First-principles data

When Na2DyMoO4(PO4) in Ibca is calculated with r2SCAN, the Dy 5d orbital occupancy per atom is 1.2, the occupied Dy 5d band center relative to the valence band maximum is -2.91 eV, the Mo 4d orbital occupancy per atom is 3.4, the occupied Mo 4d band center relative to the valence band maximum is -3.23 eV, the P 3p orbital occupancy per atom is 1.0 and the occupied P 3p band center relative to the valence band maximum is -4.67 eV.

We ran r2SCAN on Sn-119 Moessbauer spectrometry of MnSn₂F₆ in C2/c and found that its isomer shift at Sn nuclei (CaSnO₃ or SnO₂ standard) is 3.57 mm/s, its tin quadrupole splitting Δ is 2.09 mm/s, its electric field gradient (EFG) V_zz at tin nuclei is -25.1 ×10²¹ V/m² and its Sn-site field-gradient asymmetry parameter is 0.17.